Computed values

[r2SCAN+U] Li2MgFeO4 [No. 20]: E_form = -2.15 eV per atom
[r2SCAN+rVV10] HfTi2O6 [No. 150], no spin: E_form = -3.52 eV per atom
[DFT (r2SCAN)] Zn3HfO5 [P63/mmc]: E_form = -2.15 eV per atom
[DFT (r2SCAN)] CuScO [No. 146]: E_form = -2.14 eV per atom
[DFT (r2SCAN)] Fe4Ge3 [No. 164]: E_form = -0.03 eV per atom
[r2SCAN+rVV10] Bi4O2(SO4)S3 [P-1]: E_form = -1.12 eV per atom
[DFT (LDA)] CuBi [P21/c]: E_form = 0.02 eV per atom
[DFT (r2SCAN)] BaLa5Ga3 [No. 139]: E_form = -0.39 eV per atom
[DFT (r2SCAN)] Zr3Ta2Ga2Si [No. 63]: E_form = -0.66 eV per atom
[r2SCAN+rVV10] Fe5AsN4 [No. 164]: E_form = -0.02 eV per atom
[DFT (r2SCAN)] LaGaWO6 [No. 14]: E_form = -2.74 eV per atom
[r2SCAN+D4] TeS2 (tellurium disulfide) [No. 19]: E_form = 0.11 eV per atom